First-principles data

- OH-terminated amorphous Al2O3 (7.2 OH nm⁻²), reaction O-[C4H12NSi]* + MoCl5 → O-MoCl4* + [C4H12NSi]Cl at a full inhibitor layer of bis(dimethylamino)dimethylsilane (bound by SiMe2(NMe2)2 + H* → SiC4H12N* + C2H7N; 1.8 per nm²), less one molecule per cell,, 1.11 nm² of surface per supercell: HSE06-D3(BJ)//r2SCAN+rVV10 (remark: not checked against measurements; an unconfirmed saddle; one patch of a glass that a learned potential made; other bonds change too; the slab has a lower form) apparent activation energy relative to the separated reactants -1.00 eV, reaction barrier from the adsorbed state 0.80 eV
- gas-phase dissociation GaH2(OSiMe3) → GaH(OSiMe3) + H: ωB97M-V//ωB97X-D3(BJ) (remark: not checked against measurements) bond dissociation energy at 0 K 3.33 eV
- AlCl3 on fluorinated monoclinic HfO2(-111) with 18.3 F/nm², non-dissociative adsorption, θ = 0.76 nm⁻²: ωB97M-V//r2SCAN+rVV10 (remark: not checked against measurements; the surface is metastable, as it has a lower form; a bond of the surface opens) adsorption energy relative to ½ Al2Cl6 -0.99 eV
- Si(110), with one H on each top Si atom, etch step (*Si)(*SiH)2SiH + HF(g) + H2O(g) → (*SiH)2SiHF + *SiH + H2O(g) (HF breaking the Si-Si back bond, with H2O as the proton's relay), 1.25 nm² cell: r2SCAN+rVV10 (remark: the saddle covers only part of the step) transition-state shift in the cell's outward dipole moment, referenced to the surface before the step 0.34 e Å, Hirshfeld partial charge on the reacting fluorine in the transition state -0.14 e, Hirshfeld partial charge on the reacting oxygen in the transition state -0.08 e
- clean C54-TiSi2(001), reaction Hacac → C5H7O2* + H* (by C-H scission, with further changes of bonds; Hacac = acetylacetone (enol)), 1.57 nm² of surface per supercell: r2SCAN+rVV10 (remark: the slab has a lower form) Bader net atomic charge of the reacting Ti at the saddle point 1.29 e, Bader net atomic charge of the reacting Si at the saddle point -0.35 e, Bader net atomic charge of the reacting C at the saddle point -0.16 e, Bader net atomic charge of the reacting H at the saddle point -0.29 e
- native oxide of Co metal (wurtzite CoO(0001) model, 5.7 bridging OH groups per nm²), tetrakis(dimethylamido)hafnium adsorbed on a full inhibitor layer of aniline (bound by aniline + OH* → C6H6N* + H2O; 3.6 per nm²), 1.40 nm² of surface per supercell: rev-vdW-DF2//r2SCAN+rVV10 (remark: not checked against measurements; this method nearly closes the oxide's gap) energy of molecular adsorption, with negative values meaning bound -0.65 eV
- 3R-MoS2 (R3m), interstitial Co, with the pure elements as reservoirs: HSE06 (remark: a lower state may be missing; a hybrid suits this metal reservoir poorly; not checked against measurements) formation energy with the Fermi level at midgap 0.55 eV, lowest-formation-energy charge state at midgap 1 e, formation energy at the VBM for charge state +2 -0.20 eV, formation energy at the VBM for charge state +1 -0.12 eV, formation energy at the VBM for charge state 0 1.17 eV
- oxidation by H2O2(aq) combined with F⁻ of the germanium-silicon bond in the Ge(SiH3)(OH)2-SiH3 cluster used to model SiGe, stepwise oxidation by 1 molar preassociated etchant with 3 added explicit waters: PBE0-D3(BJ)/SMD//B3LYP-D4 (remark: this method missed its lab check; ωB97M-V's barriers for Ge and SiGe are far above those from measured etch rates) ΔG‡ at 25 °C (maximum rise in G from the reactants or any prior minimum) 67.1 kJ/mol, decadic logarithm of the Eyring–Polanyi rate per bond in s⁻¹ at 25 °C with the pre-formed etchant complex at 1 mol dm⁻³ 1.0
- complex of one oxygen vacancy and 2 fluorine atoms near the a-Al2O3/a-In3GaZn2O8 interface, 0.4 Å into the a-Al2O3 from interface 2: HISS (remark: one site in one model; a nearby site is lower; a lower state of another sort isn't counted; includes a wider rearrangement of the stack; a lower structure may be missing; not checked against measurements) total binding energy with respect to 2 isolated F atoms (positive = stable), Fermi level at the a-In3GaZn2O8 valence band edge 4.30 eV, total energy gain from adding 2 free F atoms, with the Fermi level in the middle of the gap of amorphous In3GaZn2O8 7.48 eV, energy released on binding 2 free F atoms, for EF = E_CBM of amorphous In3GaZn2O8 10.67 eV
- amorphous InGaZnO4 of low density (4.75 g/cm³), Zn atom (bonded to 4 O at 1.90 to 2.17 Å), defect-free, quenched sample 8: r2SCAN (remark: such values missed their lab check; a learned potential made the glass) ⁶⁷Zn C_Q 34.3 MHz, quadrupolar asymmetry parameter ηQ 0.79
- O vacancy holding one H in amorphous In-Zn oxide (In:Zn = 1:5), averaged over sites: HSE06 (relaxed in HSE06) (remark: a learned potential made the glass; not checked against measurements) lowest Em for one H jump from metal to metal, charge +1 1.24 eV
- vacancy of S beside a vacancy of S across the layer in free-standing monolayer GeS (puckered): r2SCAN+rVV10 (remark: depends on the cell's size; not checked against measurements) neutral-defect formation energy with μ_S from α-S 3.64 eV, E_form of the neutral defect, Ge-rich 3.00 eV, E_form of the neutral defect, S-rich 3.64 eV
- anatase TiO2 with 4 interstitial H and 1 Ti vacancy in 16 formula units, energetically most favorable arrangement found, stress-free cell (P-4): r2SCAN+rVV10 (remark: not checked against measurements) average bond length at the Ti sites 1.943 Å, shortest Ti bond length 1.815 Å, ECN of Ti 5.9, max. Ti displacement from ideal site 0.10 Å, max. O displacement from ideal site 0.27 Å, average bond length at the H sites 0.993 Å
- transfer of hfac from adsorbed BOC(CF3)(CHC(CF3)(O)) to the Cu(111) surface to leave an adsorbed B atom, hfac: hexafluoroacetylacetonate: RPBE//rev-vdW-DF2 activation energy from the adsorbed reactant 2.10 eV
- AlZr (Cmcm), Al vacancy (V_Al): PBEsol (remark: the same calculation in r2SCAN missed its lab check on diffusion in compounds; a lower path may exist) b-axis migration barrier 4.66 eV, b-axis diffusion activation energy, E_f + Em, stoichiometric crystal at 300 °C 6.84 eV
- elementary step CH3CH* + * → CH2CH* + H* on Ru(0001): r2SCAN+rVV10//rev-vdW-DF2 (remark: the same calculation in rev-vdW-DF2 missed its lab check) activation energy from the adsorbed reactant 0.26 eV